Computed values

crystal & case & functional & remark & result \\
\hline
perovskite SrZrO₃ with 1 V_Sr + 1 V_O per 8 f.u. & configuration: lowest-energy found, stress: none, space group: Pm & r²SCAN+rVV10 & not checked against measurements & mean bond length of Sr 2.670 Å; shortest bond of Sr 2.493 Å; effective coordination number of Sr 7.9; largest displacement of Sr from its ideal site 0.30 Å; mean bond length of Zr 2.080 Å; shortest bond of Zr 1.972 Å \\
perovskite cell of 8 SrTiO₃ units with co-substitution of 1 Sr by Bi and 1 Ti by Sc & one quasi-random cell, stress-free, space group R3 & r²SCAN+rVV10 & not checked against measurements & mean bond length of Sr 2.709 Å; shortest bond of Sr 2.535 Å; effective coordination number of Sr 10.3; largest displacement of Sr from its ideal site 0.16 Å; mean bond length of Bi 2.391 Å; shortest bond of Bi 2.284 Å \\